DFT results

Ca3InO [Pm-3m], at 4 GPa / DFT (LDA) / volume 20.3 Å³/atom
In6P3As2Sb [P3m1] / GFN1-xTB (tight binding) / volume 28.2 Å³/atom